We ran LAK on r2SCAN geometries on an O atom (bonded to 1 In, 1 Ga and 1 Zn; 2.71 Å from the defect) at an O vacancy holding one H (charge -1; as H on metal; the missing O was bonded to 2 Ga and 1 Zn; nearest metals Ga at 1.6 Å, Zn at 1.6 Å, Ga at 1.9 Å, Zn at 3.6 Å and Ga at 3.8 Å) in InGaZnO4 in the amorphous state (remark: such values missed their lab check; a learned potential made the glass; metals trap two of the electrons, and in HSE06 such forms are almost never as stable as charge +1; includes a lasting rearrangement of the glass) and found that its quadrupole coupling C_Q of ¹⁷O is 3.05 MHz.
When an O atom (bonded to 1 In and 3 Zn at 1.88 to 2.15 Å) in amorphous In-Ga-Zn oxide (In:Ga:Zn = 1:2:1) (defect-free, quenched sample 2) is calculated with HSE06 on r2SCAN geometries (remark: such values missed their lab check; a learned potential made the glass; the sign means little, as η is near 1), the quadrupole coupling C_Q of ¹⁷O is -1.77 MHz.
When an O atom (bonded to 2 Ga and 1 Zn; 2.70 Å from the defect) at an O vacancy holding one H (charge -1; as H on metal; the missing O was bonded to 2 Ga and 1 Zn; nearest metals Ga at 1.3 Å, Ga at 2.0 Å, Zn at 2.1 Å, Ga at 3.1 Å and Ga at 3.3 Å) in amorphous Ga-Zn-O with Ga:Zn = 2:1 is calculated with r2SCAN meta-GGA (remark: such values missed their lab check; a learned potential made the glass; metals trap two of the electrons, and in HSE06 such forms are almost never as stable as charge +1), the quadrupole coupling C_Q of ¹⁷O is 4.95 MHz and the field-gradient asymmetry η is 0.44.
We ran r2SCAN meta-GGA on an O atom (bonded to 1 In and 3 Zn; 3.92 Å from the defect) at interstitial H (charge -1; as a hydroxyl; nearest metals In at 2.2 Å, Zn at 2.4 Å, Zn at 2.5 Å, In at 2.5 Å and In at 2.9 Å) in amorphous In-Ga-Zn-O (In:Ga:Zn = 5:1:6) (remark: such values missed their lab check; a learned potential made the glass; metals trap two of the electrons, and in HSE06 such forms are almost never as stable as charge +1; includes a lasting rearrangement of the glass) and found that its quadrupole coupling C_Q of ¹⁷O is 4.11 MHz and its field-gradient asymmetry η is 0.69.
We ran LAK on r2SCAN geometries on an O atom (of a hydroxyl; neighbours Ga at 1.96 Å (which has 5 O), Ga at 1.98 Å (5 O); H at 0.969 Å; 0.97 Å from the defect) at interstitial H (charge -1; as a hydroxyl; nearest metals Ga at 2.3 Å, Ga at 2.4 Å, Ga at 2.4 Å, Ga at 2.9 Å and Ga at 3.0 Å) in amorphous Ga-Zn oxide (Ga:Zn = 5:1) (remark: such values missed their lab check; a learned potential made the glass; metals trap two of the electrons, and in HSE06 such forms are almost never as stable as charge +1; the sign means little, as η is near 1) and found that its quadrupole coupling C_Q of ¹⁷O is -6.58 MHz and its field-gradient asymmetry η is 0.96.
When an O atom (bonded to 3 In and 1 Zn; 2.99 Å from the defect) at interstitial H (charge -1; as H on metal; nearest metals Ga at 1.8 Å, In at 2.1 Å, Zn at 2.6 Å, Zn at 2.7 Å and In at 3.0 Å) in amorphous In-Ga-Zn-O (In:Ga:Zn = 2:1:1) is calculated with r2SCAN meta-GGA (remark: such values missed their lab check; a learned potential made the glass; usually not the lowest form at this charge), the quadrupole coupling C_Q of ¹⁷O is -1.89 MHz and the field-gradient asymmetry η is 0.43.
When an O atom (bonded to 2 In and 1 Ga; 2.67 Å from the defect) at an O vacancy holding two H (charge +2; as one H on metal and a hydroxyl; the missing O was bonded to 3 In and 1 Ga; nearest metals Ga at 1.8 Å, In at 2.3 Å, In at 2.3 Å, In at 2.3 Å and In at 3.5 Å) in amorphous In-Ga-Zn-O (In:Ga:Zn = 5:1:3) is calculated with LAK on r2SCAN geometries (remark: such values missed their lab check; a learned potential made the glass), the quadrupole coupling C_Q of ¹⁷O is 4.68 MHz.
We ran HSE06 on r2SCAN geometries on an O atom (bonded to 3 Zn; to 4 Zn without the defect; 1.67 Å from the defect) at interstitial H (charge -1; as a hydroxyl; nearest metals Zn at 2.3 Å, Zn at 2.4 Å, Zn at 2.5 Å, Zn at 2.7 Å and Zn at 2.9 Å) in amorphous In-Zn-O with In:Zn = 1:3 (remark: such values missed their lab check; a learned potential made the glass; it may ionize in a larger cell; metals trap two of the electrons, and in HSE06 such forms are almost never as stable as charge +1; includes a lasting rearrangement of the glass) and found that its quadrupole coupling C_Q of ¹⁷O is 2.42 MHz.
When an O atom (bonded to 1 In and 2 Zn; 3.93 Å from the defect) at interstitial H (charge +1; as a hydroxyl; nearest metals Zn at 2.4 Å, Zn at 2.5 Å, Zn at 2.5 Å, Zn at 2.6 Å and Zn at 2.7 Å) in amorphous In-Zn-O with In:Zn = 1:5 is calculated with HSE06 on r2SCAN geometries (remark: such values missed their lab check; a learned potential made the glass; includes a lasting rearrangement of the glass; the sign means little, as η is near 1), the quadrupole coupling C_Q of ¹⁷O is -3.46 MHz.
When an O atom (bonded to 1 Ga and 2 Zn; 3.68 Å from the defect) at an O vacancy holding one H (charge -1; as H on metal; the missing O was bonded to 4 Zn; nearest metals Zn at 1.1 Å, Zn at 1.6 Å, Zn at 2.2 Å, Zn at 3.2 Å and Zn at 3.3 Å) in amorphous In-Ga-Zn-O (In:Ga:Zn = 1:1:4) is calculated with r2SCAN meta-GGA (remark: such values missed their lab check; a learned potential made the glass; metals trap two of the electrons, and in HSE06 such forms are almost never as stable as charge +1; includes a lasting rearrangement of the glass), the quadrupole coupling C_Q of ¹⁷O is 5.13 MHz and the field-gradient asymmetry η is 0.44.
We ran LAK on r2SCAN geometries on an O atom (bonded to 2 In and 1 Ga; 2.83 Å from the defect) at an O vacancy holding two H (charge +2; as one H on metal and a hydroxyl; the missing O was bonded to 2 In and 2 Ga; nearest metals Ga at 2.0 Å, In at 2.2 Å, Ga at 2.2 Å, In at 2.7 Å and Ga at 3.4 Å) in amorphous In-Ga-O with In:Ga = 3:1 (remark: such values missed their lab check; a learned potential made the glass) and found that its quadrupole coupling C_Q of ¹⁷O is 5.26 MHz.
We ran HSE06 on r2SCAN geometries on an O atom (bonded to 2 In and 2 Ga at 1.90 to 2.23 Å) in amorphous In-Ga-O with In:Ga = 1:2 (defect-free, melt-quenched sample 1) (remark: such values missed their lab check; a learned potential made the glass) and found that its quadrupole coupling C_Q of ¹⁷O is -2.99 MHz.
We ran HSE06 on r2SCAN geometries on an O atom (bonded to 4 In at 2.11 to 2.33 Å) in amorphous In-Ga-Zn oxide (In:Ga:Zn = 4:1:1) (defect-free, quenched sample 3) (remark: such values missed their lab check; a learned potential made the glass) and found that its quadrupole coupling C_Q of ¹⁷O is -1.92 MHz.
When an O atom (bonded to 2 In, 1 Ga and 1 Zn; 3.10 Å from the defect) at an O vacancy holding one H (charge +1; as H on metal; the missing O was bonded to 2 In, 1 Ga and 1 Zn; nearest metals In at 2.1 Å, In at 2.3 Å, Ga at 2.3 Å, Zn at 3.0 Å and Zn at 3.4 Å) in amorphous In-Ga-Zn-O (In:Ga:Zn = 2:1:3) is calculated with LAK on r2SCAN geometries (remark: such values missed their lab check; a learned potential made the glass), the quadrupole coupling C_Q of ¹⁷O is -1.50 MHz.
When an O atom (bonded to 3 In at 2.03 to 2.11 Å) in In2O3 in the amorphous state (defect-free, melt-quenched sample 3) is calculated with LAK on r2SCAN geometries (remark: such values missed their lab check; a learned potential made the glass), the quadrupole coupling C_Q of ¹⁷O is 5.15 MHz.
When an O atom (bonded to 3 In and 1 Zn; 3.90 Å from the defect) at an O vacancy holding two H (charge 0; as two H on metals; the missing O was bonded to 4 In and 1 Zn; nearest metals Zn at 1.7 Å, In at 2.4 Å, In at 2.6 Å, In at 2.7 Å and In at 2.7 Å) in amorphous In-Zn-O with In:Zn = 5:1 is calculated with LAK on r2SCAN geometries (remark: such values missed their lab check; a learned potential made the glass), the quadrupole coupling C_Q of ¹⁷O is -2.99 MHz.